Computed values

Within RPBE on rescaled r2SCAN geometries, interstitial H paired with Mo substituting for Ru in Ru (elemental ruthenium) (P6_3/mmc, #194) (96 atoms in the defect-free supercell) (remark: not checked against measurements; only an order of magnitude, with no vibrational entropy) is found to have a log₁₀ K_eq for the pairing reaction X + Y ⇌ XY at 100 °C (dilute limit, concentrations normalized per host atom) of 1.7 and a log₁₀ K_eq for the pairing reaction X + Y ⇌ XY at 400 °C (dilute limit, concentrations normalized per host atom) of 1.5.

Within r2SCAN on HSE06 geometries, Sr_Zr–V_O in baddeleyite (zirconium(IV) oxide) (charge +1, spin 1/2, on the O site with 3 Zr at a mean 2.09 Å, about C1 symmetry, nucleus: O with 3 Zr at 2.10 to 2.19 Å, 1 O at 2.24 Å and 1 Sr at 2.40 Å, 2.24 Å from the atom with the most spin) (remark: this charge is never the stable one; in a test radical the isotropic part was over 25% off the all-electron value) is found to have a Fermi contact hyperfine coupling a_iso of ¹⁷O of -41.3 MHz and an electron–nuclear dipolar coupling constant T for ¹⁷O (A∥ = A_iso + 2T) of -35.8 MHz.